Nb12SeS3 (space group Fm-3) by SevenNet-l3i5 (machine-learned potential) => average volume per atom 16.6 Å^3/atom
Mn-Fe-Pt compound MnFe$_2$Pt$_8$ (space group C2/m) by DFT (PBEsol) => average volume per atom 14.3 Å^3/atom
PtTiZrHfS$_8$ (space group P2/m) by MACE-MPA-0+D3(BJ) (machine-learned potential) => average volume per atom 20.3 Å^3/atom
GdNiO3 (space group Pnma) by r2SCAN meta-GGA => average volume per atom 10.7 Å^3/atom